DFT (PBEsol) predicts that Al₄P₂AsSb (Amm2) (-0.75% (001) biaxial strain) has an E_strained − E_unstrained of 0.920 meV per atom and a mean in-plane normal stress in the tension-positive convention of -0.825 GPa.
vdW-DF-C09 predicts that Cd₈S₂Te₃Se₃ (P1) has a volume per atom of 29.7 Å³/atom.
DFT (PBEsol) gives TiZrSn₂Sb₂ (P4mm) a ΔHf of -0.44 eV atom⁻¹.
RPA@r2SCAN gives TiSiO4 (Cmmm) a ΔHf of -2.99 eV atom⁻¹.
r2SCAN meta-GGA gives Ti₄AgAl₅ (P4/mmm) (at the lattice parameters of Ni₄AgAl₅) a DOS within ~0.2 eV of EF of 0.524 states/eV per atom.
DD-r2SCANH predicts that ordered SnSe₁.₇₅S₀.₂₅ (R3m) has a calculated bandgap of 1.35 eV.
DD-r2SCANH predicts that SrZrF6 (Fm-3m) has a calculated bandgap of 13.60 eV.
DFT (PBEsol) gives YCu4Ga2 (I4/mmm) (on the lattice of YCu4Al2) an e-ph resistivity at 300 K (I ∥ ab) of 18.36 μΩ-cm, a ρph(300 K) along c of 17.29 μΩ-cm, a λep of 0.377 and an electron mean free path at 300 K of 8.216 nm.